DFT results

At the DFT (r2SCAN) level, the (010) face of Ir5Ge3 [Pbam] shows an E_vac − EF of 4.88 eV.

At the DFT (r2SCAN) level, CrSi2N4 [R3m] shows an atomic volume of 10.0 Å³ per atom.

At the r2SCAN+rVV10 level, Co2Nd2NaSi2 [I4/mmm] shows a volumetric mass density of 5.30 g/cm³, an energy relative to the most stable decomposition products of 33 meV atom⁻¹ and a DOS(EF) of 0.29 per eV per atom.

At the DFT-PBEsol level, Ni7Si [Fm-3m] shows a smallest principal plasma frequency of 3.69 eV, a free-carrier plasma frequency along the direction where it is highest of 3.69 eV, an intraband plasma frequency for a-axis polarisation of 3.69 eV, a plasma energy along the b direction of 3.69 eV, a Drude plasma frequency for E ∥ c of 3.69 eV and a vF (rms) of 1.97 10⁵ m/s.

At the DFT (r2SCAN) level, Be5Hf3Si [P-6m2] shows a magnetic moment per atom of 0.00 μB/atom.

According to DFT (r2SCAN), AlLaSrGeO6 [P42/mmc] has an atomic volume of 11.0 Å³ per atom.

According to DFT (r2SCAN), Nb2Co2AlSb [P-4m2] has a heat of formation of -0.37 eV atom⁻¹.

At the DFT (r2SCAN) level, the (0001) surface of Ti9Ta7N24 [R-3] shows an E_vac − EF of 5.97 eV.

At the r2SCAN+rVV10 level, BiW2Nb4Na [P4/nmm] shows an atomic volume of 20.0 Å³ per atom.

According to PBE0, Sr16AlHf7O32 [Pm] (remark: the magnetic order is undecided) has a largest site-resolved magnetic moment of 0.54 Bohr magnetons and a saturation magnetisation μ_0M_s of 0.01 T.

According to r2SCAN with spin-orbit coupling, AlNi2Hf2Sb [I-42d] (temperature: 300, doping: 20) has a transport effective mass of electrons for n = 10²⁰ cm⁻³ at room temperature of 0.64 m0, a power factor S²σ at optimal electron doping at room temperature for a relaxation time of 10 fs of 13.9 μW/(cm K²), a doping-optimised n-type power factor along the most favourable axis at room temperature for a 10 fs scattering time of 15.1 μW/(cm K²), a transport effective mass of holes for p = 10²⁰ cm⁻³ at room temperature of 1.51 m0, a power factor S²σ at optimal hole doping at room temperature for a relaxation time of 10 fs of 20.9 μW/(cm K²) and a doping-optimized p-type power factor along the most favorable axis at room temperature for a 10 fs scattering time of 24.8 μW/(cm K²).

At the DFT (r2SCAN) level, the (01-12) face of Ni15Mn2La2 [R-3m] shows a surface formation energy of 1.84 J/m².